At the r²SCAN level, the tetragonal Cu2InBS4(110) surface (I-4, #82) shows a surface energy of 0.86 J/m².
At the r²SCAN level, the monoclinic ordered CsI0.5Cl2.5(011) surface (P21/m, #11) shows a surface energy of 0.11 J/m².
At the r²SCAN level, the tetragonal Sm3Si6N11(110) surface (P4bm, #100) shows a surface energy of 2.41 J/m².
At the r²SCAN level, the (001) surface of Hg2ReO5 (P-1) shows a surface energy of 0.19 J/m².